* AlN (wurtzite), Fe content 25% of cation sites, no applied stress, one SQS realization with cell contents Al36Fe12N48: hybrid DFT (HSE06) (remark: the same calculation in r2SCAN+rVV10 missed its lab check; an electronic state is unsure) kt^2 5.7 %
* gas-phase dissociation RuH(hfac)(CO)2 → Ru(hfac)(CO)2 + H, hfac: hexafluoroacetylacetonato: B2GP-PLYP-D3(BJ)//ωB97X-D3(BJ) (remark: not checked against measurements) bond strength (BDE, 0 K) 2.86 eV
* aqueous cleavage of the Si-C bond of SiF3-CH2OH (a cluster model of a low-k film, as made or after a plasma) by HF2⁻, plus 3 explicit H2O, etchant conc. 1 M, proceeding associatively: DLPNO-CCSD(T)/CBS//B3LYP-D4 plus ωB97M-V/SMD solvation (remark: this method missed its lab check; the change with temperature is unreliable) log10 k (Eyring, per bond, k in s⁻¹, 80 °C, 1 M etchant) -4.0
* zircon-type hafnium silicate, F–Ti defect pair (FO–TiHf), charge 0, spin 1/2, about Cs symmetry, nucleus: F with 1 Si at 1.65 Å and 1 Hf at 2.23 Å, part of the defect, 2.77 Å from the atom with the most spin: PBEsol on HSE06 geometries (remark: in a test radical the isotropic part was over 25% off the all-electron value) Fermi contact hyperfine constant for ¹⁹F 165 MHz, ¹⁹F dipolar hyperfine coupling T (A∥ = A_iso + 2T) 15.2 MHz